{"compound": "WCo₄Au₄", "space_group": "Cm", "system": "constrained to the WCo₄Rh₄ lattice", "method": "DFT (r2SCAN)", "total magnetic moment per atom [μB per atom]": 0.68}
{"compound": "CoPt₂Cu₂Al", "space_group": "Fmm2", "system": "3 GPa", "method": "DFT-PBEsol", "total magnetic moment per atom [μB per atom]": 0.19}
{"compound": "Fe₅Al₆", "space_group": "Immm", "system": "(010)-plane biaxial strain: -0.5%", "method": "DFT (r2SCAN)", "total magnetic moment per atom [μB per atom]": 0.68}
{"compound": "rhenium ditelluride (ReTe₂)", "space_group": "P3̄m1", "method": "DFT-PBEsol", "total magnetic moment per atom [μB per atom]": 0.34}
{"compound": "MnNbZn₆", "space_group": "P4/mmm", "method": "hybrid DFT (HSE06)", "total magnetic moment per atom [μB per atom]": 0.40}
{"compound": "NdMgPO", "space_group": "R3̄m", "system": "(112̄0) biaxial strain, ε_∥ = +1.6%, ε_⊥ = 0", "method": "DFT-PBEsol", "total magnetic moment per atom [μB per atom]": 0.75}
{"compound": "ordered Cs₁.₅Rb₀.₅IrClBr₅", "space_group": "Pmm2", "system": "2 GPa", "method": "BEEF-vdW", "total magnetic moment per atom [μB per atom]": 0.11}
{"compound": "MnRhPt₆", "space_group": "I4/mmm", "method": "DFT-PBEsol", "total magnetic moment per atom [μB per atom]": 0.00}